reactant complex of the gas-phase abstraction Co(EtCp)2 + H → Co(cyclo[C(CHCH3)CHCHCHCH])(EtCp) + H2, triplet by ωB97X-D3(BJ) -> C-H distance (bond that the reaction breaks) 1.10 Å, C-H Mayer bond order (bond that the reaction breaks) 0.94, H-H distance (bond that the reaction forms) 2.83 Å, H-H Mayer bond order (bond that the reaction forms) 0.00
β-gallium sesquioxide (C2/m, No. 12), substitutional Ca on the Ga site neighboring substitutional Cl on the O site, charge +2, spin 1, on the Ga site with 4 O at a mean 1.84 Å and the O site with 3 Ga at a mean 1.91 Å, about C1 symmetry, nucleus: O with 3 Ga at 1.89 to 2.04 Å, 5.38 Å from the atom with the most spin by r²SCAN on HSE06 geometries -> quadrupole coupling eQVzz/h of ¹⁷O -5.34 MHz, net spin on the atom (in its Voronoi cell) 0.518 electrons
SiH4* → SiH3* + H* on Ni/Si-terminated NiSi(111) with 1.9 Cp/nm² preadsorbed, 1.54 nm² cell by r²SCAN+rVV10//rev-vdW-DF2 (remark: the same calculation in rev-vdW-DF2 missed its lab check on clean surfaces' barriers; the surface itself rearranges; any barrier to entering the layer is left out; the top lies below the separated reactants or products) -> energy of the transition state relative to the gas-phase reactant -0.48 eV
the gas-phase ion-pair formation e⁻ + WCl5(NMe3) → WCl4(NMe3)⁺ + Cl⁻ + e⁻ by B2GP-PLYP-D3(BJ)//ωB97X-D3(BJ) (remark: not checked against measurements) -> thermochemical threshold energy at 0 K 6.38 eV
surface dissociation step Hf(NH2)Br3* + * → Hf(NH)Br3* + H* on Hf/N-terminated HfN(100) by RPBE//rev-vdW-DF2 -> activation barrier from the adsorbed reactant 1.43 eV
Pca2_1 Hf0.5Zr0.5O2(111) ferroelectric capacitor with Pt(111) electrodes under short-circuit boundary conditions, 6 cation planes thick, ordered alloy, fcc Pt strained to fit the film, abrupt single-domain model, polarization counted from cubic fluorite, with Nb in place of all the outermost cations and 1/2 O added for each outermost cation at its top interface by RPBE on r²SCAN+rVV10 geometries (remark: not checked against measurements; an electrode reconstructed; rough, as the potential in the film isn't linear; such voltages were far off in lab checks, mostly with the wrong sign) -> built-in voltage (top electron barrier minus bottom, at zero displacement field) -0.44 V
amorphous In-Ga-Zn oxide (In:Ga:Zn = 5:1:6), O atom (neighbours Ga at 1.86 Å (which has 4 O), Zn at 2.03 Å (3 O), In at 2.15 Å (6 O), Zn at 2.45 Å (5 O); 3.5 Å from the defect) at an O vacancy with one H 3.7 Å away (charge -1; as H on metal; the missing O was bonded to 2 In and 2 Zn; the metals nearest to the vacant site are Zn at 1.8 Å, In at 2.0 Å, Zn at 2.3 Å, In at 2.7 Å and In at 3.4 Å) by r2SCAN meta-GGA (remark: such values missed their lab check; a learned potential made the glass; it may ionize in a larger cell; metals trap two of the electrons, and in HSE06 such forms are almost never as stable as charge +1) -> quadrupole coupling C_Q of ¹⁷O 4.15 MHz, field-gradient asymmetry η 0.73
a-Zr2Al2O7, reaction Al-O + H2 → Al-H + H-O of one molecule with one Al-O bond, at one 2.08 Å bond picked as typical, with the attacked Al bonded to 5 O, and the leaving O to 2 Al and 2 Zr at angles of 91°, 94° and 109° to the bond, at the transition state by r²SCAN+rVV10 (remark: a learned potential made the glass; other bonds change too; a higher saddle may lie on the way) -> imaginary wavenumber with the rest of the glass held still 277 cm-1, distance from the attacked Al to the leaving O 3.11 Å, distance from the attacked Al to the molecule's attacking H 1.94 Å, distance from the molecule's attacking H to the transferred H 0.90 Å, distance from the leaving O to the transferred H 1.30 Å
step SiF4* → SiF3* + F* on F-precovered CsCl-type RuSi(110) (Ru/Si termination, 12.3 F nm⁻²), 0.97 nm² cell by harmonic transition-state theory on RPBE//rev-vdW-DF2 (remark: the layer has a lower arrangement that the search missed; the surface itself rearranges; counts from the reactant's rearranged layer; may include a further rebuilding of the surface) -> log10 of the reaction probability per collision from the gas (300 °C, if the layer doesn't block it) -30.2
bare monoclinic HfO2(-111), surface O atom (bonded to 3 Hf, and to Zr of the adsorbate; 0.4 Å below the adsorbate-free surface's top heavy atom) beside intact adsorbed ZrCp(NMe2)3, coverage 0.76 per nm² by r²SCAN+rVV10 -> shortest bond length O-Hf 2.19 Å, longest bond length O-Hf 2.32 Å, bond length O-Zr (to the adsorbate) 2.52 Å
P-4m2 InAlP2 with 3.4×10²⁰ Cd atoms/cm³ occupying 3.12% of the In positions, ordered alloy, periodic array of neutral dopants, at the undoped r2SCAN lattice, no spin-orbit coupling by LAK on r²SCAN geometries (remark: the same calculation in HSE06 missed its lab check) -> optical effective mass (undoped host with as many holes in rigid bands) 0.636 m_e, unscreened plasma energy (undoped host with as many holes in rigid bands) 0.859 eV
monolayer H-terminated Si(111) (one H per top Si atom) after adsorbing 1.7 HCl molecules per nm², reaction HCl(g) → HCl(surface, split or whole), 1.15 nm² cell by r²SCAN+rVV10 (remark: this method missed its lab check on metals; a rebuilt layer, which a real surface needn't reach) -> mean reaction energy (from zero up to this coverage) -0.49 eV, mean reaction energy (from 0.9 per nm² up to this coverage) -0.68 eV